First-principles data

At the scalar-relativistic ωB97M-V level, a single gas-phase pair of neutral Ga and Se atoms (lowest electronic state found, classical scattering by the repulsive part of the potential, by centre-of-mass energy) (remark: not checked against measurements) shows a momentum-transfer cross section (at 100 eV) of 3.79 Å², a momentum-transfer cross section (at 300 eV) of 2.39 Å², a momentum-transfer cross section (at 1000 eV) of 1.35 Å² and a momentum-transfer cross section (at 3000 eV) of 0.694 Å². According to scalar-relativistic CCSD(T), a single gas-phase pair of neutral Be and Re atoms (lowest electronic state found, classical scattering by the repulsive part of the potential, by centre-of-mass energy) (remark: not checked against measurements) has a momentum-transfer cross section (at 100 eV) of 2.37 Å², a momentum-transfer cross section (at 300 eV) of 1.33 Å², a momentum-transfer cross section (at 1000 eV) of 0.625 Å² and a momentum-transfer cross section (at 3000 eV) of 0.276 Å². At the scalar-relativistic Hartree-Fock level, a single gas-phase pair of neutral Te and I atoms (lowest electronic state found, classical scattering by the repulsive part of the potential, by centre-of-mass energy) (remark: not checked against measurements) shows a momentum-transfer cross section (at 100 eV) of 6.24 Å², a momentum-transfer cross section (at 300 eV) of 3.90 Å², a momentum-transfer cross section (at 1000 eV) of 2.19 Å² and a momentum-transfer cross section (at 3000 eV) of 1.15 Å². According to scalar-relativistic ωB97M-V, a single gas-phase pair of neutral N and Cu atoms (lowest electronic state found, classical scattering by the repulsive part of the potential, by centre-of-mass energy) (remark: not checked against measurements) has a momentum-transfer cross section (at 100 eV) of 2.01 Å², a momentum-transfer cross section (at 300 eV) of 1.14 Å², a momentum-transfer cross section (at 1000 eV) of 0.567 Å² and a momentum-transfer cross section (at 3000 eV) of 0.243 Å². At the scalar-relativistic MP2 level, an isolated pair of neutral Si and Ru atoms (lowest electronic state found, classical scattering by the repulsive part of the potential, by centre-of-mass energy) (remark: not checked against measurements; far from CCSD(T), as second order isn't enough) shows a momentum-transfer cross section (at 100 eV) of 3.57 Å², a momentum-transfer cross section (at 300 eV) of 2.24 Å², a momentum-transfer cross section (at 1000 eV) of 1.12 Å² and a momentum-transfer cross section (at 3000 eV) of 0.539 Å². At the scalar-relativistic PBE0 level, a single gas-phase pair of neutral Na and Ir atoms (lowest electronic state found, classical scattering by the repulsive part of the potential, by centre-of-mass energy) (remark: not checked against measurements) shows a momentum-transfer cross section (at 100 eV) of 3.59 Å², a momentum-transfer cross section (at 300 eV) of 2.19 Å², a momentum-transfer cross section (at 1000 eV) of 1.13 Å² and a momentum-transfer cross section (at 3000 eV) of 0.567 Å². At the scalar-relativistic PBE0 level, a single gas-phase pair of neutral Be and V atoms (lowest electronic state found, classical scattering by the repulsive part of the potential, by centre-of-mass energy) (remark: not checked against measurements) shows a momentum-transfer cross section (at 100 eV) of 1.72 Å², a momentum-transfer cross section (at 300 eV) of 0.896 Å², a momentum-transfer cross section (at 1000 eV) of 0.362 Å² and a momentum-transfer cross section (at 3000 eV) of 0.138 Å². At the scalar-relativistic r²SCAN level, a single gas-phase pair of neutral Ar and Y atoms (lowest electronic state found, classical scattering by the repulsive part of the potential, by centre-of-mass energy) (remark: not checked against measurements) shows a momentum-transfer cross section (at 100 eV) of 4.38 Å², a momentum-transfer cross section (at 300 eV) of 2.54 Å², a momentum-transfer cross section (at 1000 eV) of 1.22 Å² and a momentum-transfer cross section (at 3000 eV) of 0.585 Å². At the scalar-relativistic ωB97M-V level, a single gas-phase pair of neutral Ca and Sn atoms (lowest electronic state found, classical scattering by the repulsive part of the potential, by centre-of-mass energy) (remark: not checked against measurements) shows a momentum-transfer cross section (at 100 eV) of 4.71 Å², a momentum-transfer cross section (at 300 eV) of 2.76 Å², a momentum-transfer cross section (at 1000 eV) of 1.42 Å² and a momentum-transfer cross section (at 3000 eV) of 0.708 Å². According to scalar-relativistic r²SCAN, a single gas-phase pair of neutral Al and Sc atoms (lowest electronic state found, classical scattering by the repulsive part of the potential, by centre-of-mass energy) (remark: not checked against measurements) has a momentum-transfer cross section (at 100 eV) of 3.24 Å², a momentum-transfer cross section (at 300 eV) of 1.75 Å², a momentum-transfer cross section (at 1000 eV) of 0.760 Å² and a momentum-transfer cross section (at 3000 eV) of 0.333 Å². At the scalar-relativistic ωB97M-V level, a single gas-phase pair of neutral Zn and Kr atoms (lowest electronic state found, classical scattering by the repulsive part of the potential, by centre-of-mass energy) (remark: not checked against measurements) shows a momentum-transfer cross section (at 100 eV) of 3.98 Å², a momentum-transfer cross section (at 300 eV) of 2.44 Å², a momentum-transfer cross section (at 1000 eV) of 1.37 Å² and a momentum-transfer cross section (at 3000 eV) of 0.708 Å². At the scalar-relativistic ωB97M-V level, a single gas-phase pair of neutral Al and Se atoms (lowest electronic state found, classical scattering by the repulsive part of the potential, by centre-of-mass energy) (remark: not checked against measurements; the basis may hold a barely bound electron too tightly) shows a momentum-transfer cross section (at 1000 eV) of 0.952 Å² and a momentum-transfer cross section (at 3000 eV) of 0.436 Å². According to scalar-relativistic r²SCAN, a single gas-phase pair of neutral He and Na atoms (lowest electronic state found, classical scattering by the repulsive part of the potential, by centre-of-mass energy) (remark: not checked against measurements) has a momentum-transfer cross section (at 100 eV) of 0.973 Å², a momentum-transfer cross section (at 300 eV) of 0.356 Å², a momentum-transfer cross section (at 1000 eV) of 0.111 Å² and a momentum-transfer cross section (at 3000 eV) of 0.0312 Å². At the scalar-relativistic MP2 level, a single gas-phase pair of neutral He and Zr atoms (lowest electronic state found, classical scattering by the repulsive part of the potential, by centre-of-mass energy) (remark: not checked against measurements) shows a momentum-transfer cross section (at 100 eV) of 1.64 Å², a momentum-transfer cross section (at 300 eV) of 0.814 Å², a momentum-transfer cross section (at 1000 eV) of 0.314 Å² and a momentum-transfer cross section (at 3000 eV) of 0.108 Å². According to scalar-relativistic PBE0, an isolated pair of neutral Na and Pd atoms (lowest electronic state found, classical scattering by the repulsive part of the potential, by centre-of-mass energy) (remark: not checked against measurements) has a momentum-transfer cross section (at 100 eV) of 3.41 Å², a momentum-transfer cross section (at 300 eV) of 2.01 Å², a momentum-transfer cross section (at 1000 eV) of 0.999 Å² and a momentum-transfer cross section (at 3000 eV) of 0.473 Å². According to scalar-relativistic r²SCAN, a single gas-phase pair of neutral Ge and Sr atoms (lowest electronic state found, classical scattering by the repulsive part of the potential, by centre-of-mass energy) (remark: not checked against measurements) has a momentum-transfer cross section (at 100 eV) of 4.42 Å², a momentum-transfer cross section (at 300 eV) of 2.66 Å², a momentum-transfer cross section (at 1000 eV) of 1.43 Å² and a momentum-transfer cross section (at 3000 eV) of 0.757 Å². According to scalar-relativistic CCSD(T), a single gas-phase pair of neutral Lu and Bi atoms (lowest electronic state found, classical scattering by the repulsive part of the potential, by centre-of-mass energy) (remark: not checked against measurements) has a momentum-transfer cross section (at 100 eV) of 6.03 Å². At the scalar-relativistic CCSD(T) level, a single gas-phase pair of neutral V and Rb atoms (lowest electronic state found, classical scattering by the repulsive part of the potential, by centre-of-mass energy) (remark: not checked against measurements; less sure, as one determinant describes the pair poorly) shows a momentum-transfer cross section (at 100 eV) of 4.11 Å², a momentum-transfer cross section (at 300 eV) of 2.49 Å², a momentum-transfer cross section (at 1000 eV) of 1.29 Å² and a momentum-transfer cross section (at 3000 eV) of 0.627 Å². At the scalar-relativistic CCSD(T) level, a single gas-phase pair of neutral Sc and W atoms (lowest electronic state found, classical scattering by the repulsive part of the potential, by centre-of-mass energy) (remark: not checked against measurements; less sure, as one determinant describes the pair poorly) shows a momentum-transfer cross section (at 100 eV) of 4.06 Å², a momentum-transfer cross section (at 300 eV) of 2.61 Å², a momentum-transfer cross section (at 1000 eV) of 1.47 Å² and a momentum-transfer cross section (at 3000 eV) of 0.779 Å². According to scalar-relativistic r²SCAN, a single gas-phase pair of neutral Mg and Sc atoms (lowest electronic state found, classical scattering by the repulsive part of the potential, by centre-of-mass energy) (remark: not checked against measurements) has a momentum-transfer cross section (at 100 eV) of 3.16 Å², a momentum-transfer cross section (at 300 eV) of 1.63 Å², a momentum-transfer cross section (at 1000 eV) of 0.724 Å² and a momentum-transfer cross section (at 3000 eV) of 0.313 Å². According to scalar-relativistic LDA, a single gas-phase pair of neutral Zn and W atoms (lowest electronic state found, classical scattering by the repulsive part of the potential, by centre-of-mass energy) (remark: not checked against measurements) has a momentum-transfer cross section (at 100 eV) of 4.33 Å², a momentum-transfer cross section (at 300 eV) of 2.79 Å², a momentum-transfer cross section (at 1000 eV) of 1.60 Å² and a momentum-transfer cross section (at 3000 eV) of 0.908 Å². According to scalar-relativistic PBE0, a single gas-phase pair of neutral S and Co atoms (lowest electronic state found, classical scattering by the repulsive part of the potential, by centre-of-mass energy) (remark: not checked against measurements) has a momentum-transfer cross section (at 100 eV) of 2.85 Å², a momentum-transfer cross section (at 300 eV) of 1.76 Å², a momentum-transfer cross section (at 1000 eV) of 0.908 Å² and a momentum-transfer cross section (at 3000 eV) of 0.426 Å². According to scalar-relativistic r²SCAN, an isolated pair of neutral Ar atoms (lowest electronic state found, classical scattering by the repulsive part of the potential, by centre-of-mass energy) (remark: this method missed its lab check on noble gases' repulsion below 80 eV) has a momentum-transfer cross section (at 100 eV) of 3.73 Å², a momentum-transfer cross section (at 300 eV) of 2.06 Å², a momentum-transfer cross section (at 1000 eV) of 0.894 Å² and a momentum-transfer cross section (at 3000 eV) of 0.384 Å². At the scalar-relativistic PBE0 level, a single gas-phase pair of neutral V and Ga atoms (lowest electronic state found, classical scattering by the repulsive part of the potential, by centre-of-mass energy) (remark: not checked against measurements) shows a momentum-transfer cross section (at 100 eV) of 3.60 Å², a momentum-transfer cross section (at 300 eV) of 2.15 Å², a momentum-transfer cross section (at 1000 eV) of 1.09 Å² and a momentum-transfer cross section (at 3000 eV) of 0.564 Å². According to scalar-relativistic ωB97M-V, a single gas-phase pair of neutral Na and Ga atoms (lowest electronic state found, classical scattering by the repulsive part of the potential, by centre-of-mass energy) (remark: not checked against measurements) has a momentum-transfer cross section (at 100 eV) of 2.82 Å², a momentum-transfer cross section (at 300 eV) of 1.68 Å², a momentum-transfer cross section (at 1000 eV) of 0.796 Å² and a momentum-transfer cross section (at 3000 eV) of 0.363 Å². According to scalar-relativistic CCSD(T), a single gas-phase pair of neutral Os and Au atoms (lowest electronic state found, classical scattering by the repulsive part of the potential, by centre-of-mass energy) (remark: not checked against measurements; less sure, as one determinant describes the pair poorly) has a momentum-transfer cross section (at 100 eV) of 5.58 Å² and a momentum-transfer cross section (at 300 eV) of 3.75 Å². At the scalar-relativistic CCSD(T) level, a single gas-phase pair of neutral V and Cr atoms (lowest electronic state found, classical scattering by the repulsive part of the potential, by centre-of-mass energy) (remark: not checked against measurements; less sure, as one determinant describes the pair poorly) shows a momentum-transfer cross section (at 100 eV) of 2.77 Å², a momentum-transfer cross section (at 300 eV) of 1.76 Å², a momentum-transfer cross section (at 1000 eV) of 0.985 Å² and a momentum-transfer cross section (at 3000 eV) of 0.489 Å². At the scalar-relativistic CCSD(T) level, a single gas-phase pair of neutral Nb and Ba atoms (lowest electronic state found, classical scattering by the repulsive part of the potential, by centre-of-mass energy) (remark: not checked against measurements; less sure, as one determinant describes the pair poorly) shows a momentum-transfer cross section (at 100 eV) of 5.68 Å², a momentum-transfer cross section (at 300 eV) of 3.61 Å², a momentum-transfer cross section (at 1000 eV) of 1.96 Å² and a momentum-transfer cross section (at 3000 eV) of 1.05 Å². At the scalar-relativistic ωB97M-V level, a single gas-phase pair of neutral Na and Hf atoms (lowest electronic state found, classical scattering by the repulsive part of the potential, by centre-of-mass energy) (remark: not checked against measurements) shows a momentum-transfer cross section (at 100 eV) of 3.60 Å², a momentum-transfer cross section (at 300 eV) of 2.07 Å², a momentum-transfer cross section (at 1000 eV) of 1.07 Å² and a momentum-transfer cross section (at 3000 eV) of 0.536 Å². According to scalar-relativistic r²SCAN, a single gas-phase pair of neutral Sc and Cs atoms (lowest electronic state found, classical scattering by the repulsive part of the potential, by centre-of-mass energy) (remark: not checked against measurements) has a momentum-transfer cross section (at 100 eV) of 5.06 Å², a momentum-transfer cross section (at 300 eV) of 2.99 Å², a momentum-transfer cross section (at 1000 eV) of 1.49 Å² and a momentum-transfer cross section (at 3000 eV) of 0.752 Å². According to scalar-relativistic CCSD(T), a single gas-phase pair of neutral B and N atoms (lowest electronic state found, classical scattering by the repulsive part of the potential, by centre-of-mass energy) (remark: not checked against measurements; less sure, as one determinant describes the pair poorly) has a momentum-transfer cross section (at 1000 eV) of 0.175 Å² and a momentum-transfer cross section (at 3000 eV) of 0.0551 Å². At the scalar-relativistic ωB97M-V level, a single gas-phase pair of neutral Zn and Hf atoms (lowest electronic state found, classical scattering by the repulsive part of the potential, by centre-of-mass energy) (remark: not checked against measurements) shows a momentum-transfer cross section (at 100 eV) of 4.35 Å², a momentum-transfer cross section (at 300 eV) of 2.77 Å², a momentum-transfer cross section (at 1000 eV) of 1.59 Å² and a momentum-transfer cross section (at 3000 eV) of 0.897 Å².